Simulation summary

SevenNet-l3i5 (machine-learned potential) gives PbGe$_4$ (space group I$\bar{4}$m2) (+2.4% biaxial strain in the (001) plane) a ΔE vs. the undeformed cell of 5.946 meV/atom and a direction-averaged in-plane stress σ$_{ip}$ (positive for tension) of 1.419 GPa.
vdW-DF-C09 gives SnMoS4 (space group P-6m2) (+2.4% biaxial strain in the (0001) plane) a ΔE vs. the undeformed cell of 15.38 meV/atom and a direction-averaged in-plane stress σ$_{ip}$ (positive for tension) of 5.107 GPa.
MACE-MPA-0 (machine-learned potential) gives NaScMn$_4$As$_4$ (space group C2/m) (+2% biaxial strain in the (010) plane) a ΔE vs. the undeformed cell of 3.395 meV/atom and a direction-averaged in-plane stress σ$_{ip}$ (positive for tension) of 1.527 GPa.
PET-MAD-S 1.6 (machine-learned potential) gives ZnHfO$_3$ (space group R3c) (+4.5% shear strain between [11-20] and [0001]) a ΔE vs. the undeformed cell of 6.134 meV/atom and a shearing stress of 3.766 GPa.
rigid-ion Morse (force field) predicts that tetragonal CaTiO$_3$ perovskite (-2% biaxial strain in the (001) plane) has a ΔE vs. the undeformed cell of 8.355 meV/atom and a direction-averaged in-plane stress σ$_{ip}$ (positive for tension) of -6.119 GPa.
PBE+D3 gives AgLiCl2 (space group R-3m) (-1% uniaxial strain along [0001]) a ΔE vs. the undeformed cell of 0.217 meV/atom and a σ$_{uniaxial}$ (tensile > 0) of -0.376 GPa.
WC predicts that Na$_2$MgSn (space group P6$_3$/mmc) (+1% uniaxial strain along [0001]) has a ΔE vs. the undeformed cell of 0.339 meV/atom and a σ$_{uniaxial}$ (tensile > 0) of 0.378 GPa.
MEAM (force field) gives Co$_3$Cu (space group P$\bar{3}$m1) (-0.75% biaxial strain in the (11-20) plane) a ΔE vs. the undeformed cell of 1.244 meV/atom and a direction-averaged in-plane stress σ$_{ip}$ (positive for tension) of -2.376 GPa.
PET-OMat-S+D3(BJ) (machine-learned potential) gives In$_4$GaAlSb$_6$ (space group Cm) (+2% uniaxial strain along [100]) a ΔE vs. the undeformed cell of 1.484 meV/atom and a σ$_{uniaxial}$ (tensile > 0) of 0.743 GPa.
PBEsol gives a 2D form of Bi$_2$Se$_2$Te (+1.6% biaxial strain in its plane) a ΔE vs. the undeformed cell of 3.885 meV/atom and an average in-plane stress (tensile positive) of 1.204 N/m.
rev-vdW-DF2 gives WMoTe$_4$ (space group P$\bar{3}$m1) (+1% uniaxial strain along [0001]) a ΔE vs. the undeformed cell of 0.272 meV/atom and a σ$_{uniaxial}$ (tensile > 0) of 0.414 GPa.
PBEsol predicts that CaCdAsI (space group Pmm2) (+3% uniaxial strain along [001], other dimensions held) has a ΔE vs. the undeformed cell of 2.382 meV/atom and a σ$_{uniaxial}$ (tensile > 0) of 0.774 GPa.
SevenNet-0 (machine-learned potential) gives thortveitite-type Mg$_2$As$_2$O$_7$ (+2% biaxial strain in the (001) plane, other dimensions held) a ΔE vs. the undeformed cell of 6.337 meV/atom and a direction-averaged in-plane stress σ$_{ip}$ (positive for tension) of 3.953 GPa.
PET-OMAD-S+D3(BJ) (machine-learned potential) gives FeGa$_3$ (space group P4$_2$/mnm) (+2% biaxial strain in the (001) plane, other dimensions held) a ΔE vs. the undeformed cell of 9.734 meV/atom and a direction-averaged in-plane stress σ$_{ip}$ (positive for tension) of 4.984 GPa.
SevenNet-0 (machine-learned potential) predicts that InGa$_3$As$_2$Sb$_2$ (space group Pm) (+2.25% shear strain between [001] and [010]) has a ΔE vs. the undeformed cell of 0.808 meV/atom and a shearing stress of 0.407 GPa.
PBE gives Na$_3$WN$_3$ (space group Cc) (+1% biaxial strain in the (010) plane) a ΔE vs. the undeformed cell of 0.766 meV/atom and a direction-averaged in-plane stress σ$_{ip}$ (positive for tension) of 0.841 GPa.